{"compound": "GaInSeS", "space_group": "P3m1", "method": "RPA@r2SCAN", "ΔHf [eV per atom]": -0.70}